Calculated properties

Y2ScGaAl2N6 (C2) / PBEsol / avg. distance from Sc to its 6 NNs: 2.247 Å / avg. distance from Ga to its 6 NNs: 2.238 Å
Hf2Ti3CN4 (R3m), B substituting for N (site 3 of 4), 25% B / r2SCAN (remark: doubtful: the average over energy may be far from the value at the Fermi level itself, and can even change the other way) / electronic density of states near the Fermi level (within about 0.4 eV): 0.350 states/eV per atom
ordered AlAs₀.₅Sb₀.₅ (P1), neutral point defect V(Sb) (site 3 of 3), supercell size: 24 atoms, reference: pure elements / SCAN (remark: doubtful: it includes the strain energy of another functional's geometry) / E_form: 3.57 eV
B2 RhMn / PBE (remark: doubtful: it includes the strain energy of another functional's geometry) / formation energy: -0.17 eV/atom
Mg₇Ge₇CN₁₃ (R3) / r2SCAN / largest local magnetic moment (spin contribution): 0.273 μ_B
ordered In₀.₂₅Ga₀.₇₅Sb₀.₇₅As₀.₂₅ (Amm2), neutral point defect V(Sb) (next to 2 Ga and 2 In), 32 atoms per supercell / LDA (remark: doubtful) / cell spin magnetic moment: 0.000 μ_B / largest local magnetic moment (spin contribution): 0.000 μ_B
Cs2O6BrCl (Cm) / MACE-MPA-0 (machine-learned potential) / bulk modulus K: 12 GPa
HfWCN (P3m1) / PBEsol / lattice constant a: 2.970 Å / cell parameter along the c axis: 5.758 Å / mass density: 14.66 g/cm3 / average distance from each atom to its closest neighbor: 2.203 Å / shortest interatomic distance d_min: 2.160 Å
SnPb₂SeTe₂ (Imm2) / r2SCAN / theoretical direct gap Eg,dir: 0.440 eV
GaF3 (R-3c) / revPBE+D3(BJ) / theoretical band gap: 4.77 eV [measured: band gap 9.6 eV (rhombohedral)]
rock-salt PbSe (Fm3̄m), (001) facet, 15.4-Å-thick slab / PBE (remark: doubtful: it includes the strain energy of another functional's geometry) / surface energy γ: 0.19 J/m²
ordered Sn₀.₅Si₀.₅O₂ (I4̄), (100) facet, 5.3-Å-thick slab / r2SCAN / surface energy γ: 0.66 J/m²
L10 PdAu (P4/mmm), (110) surface, 8.0 Å film / PBEsol / surface energy γ: 1.63 J/m²
Ni₃Te₂ (P2₁/m), (010) facet, 3.8-Å-thick slab / r2SCAN (remark: doubtful: the reference from which the result counts may be unsound) / WF: 4.79 eV
ordered Sn₀.₄Ge₀.₆Se₀.₄Te₀.₂S₀.₄ (Cm) / HSE06 / theoretical band gap: 0.60 eV
PdSeS (Pca2₁), (100) facet, 11.7-Å-thick slab / WC / E_vac − E_VBM: 5.04 eV
CuMgP (Pnma), point defect Se(P), 12.5% Se doping / PBE / lattice constant a: 6.595 Å / b: 3.868 Å / cell parameter along the c axis: 7.246 Å / mean dopant-site bond length (CN = 9): 2.761 Å / change in cell volume per atom: 2.832 %
cubic perovskite NiKF₃, point defect Tl(K), 1 of 6 replaced / LDA / cell spin magnetic moment: 0.000 μ_B / largest local magnetic moment (spin contribution): 1.477 μ_B
ordered Hf₀.₅Zr₀.₅S₂ (C2/m) / PBE+D3(BJ) / formation energy: -1.68 eV/atom
Ag₂Cu₂SO (Cmm2) / PBE / conduction-band effective mass: 0.61 m0
ordered W₀.₅Mo₀.₅SSe (Cm), two-dimensional crystal, 2-layer / PBEsol (remark: doubtful) / electron affinity χ: 4.02 eV
cubic Y₂O₃ (Ia3̄), point defect Sc(Y) (site 2 of 2), 1 of 16 replaced / PBE / lattice constant a: 10.59 Å / mean dopant-site bond length (CN = 6): 2.179 Å / change in cell volume per atom: -1.276 %
ordered Zr₀.₅Ti₀.₅N (P6̄m2), neutral point defect V(Ti), 36 atoms per supercell / optB88-vdW / electronic density of states near the Fermi level (within about 0.4 eV): 0.318 states/eV per atom
ordered AlP₀.₅Sb₀.₅ (Cm), (010) facet, 8.3-Å-thick slab / PBE / electron affinity χ: 4.21 eV